First-principles data

## KNaIn2I2Br2 (P2/m)
PBEsol+SOC results
remark: doubtful: it includes the strain energy of another functional's geometry
mixing energy relative to KNaIn2I4 and KNaIn2Br4 in the P2/m structure: 9.627 meV atom⁻¹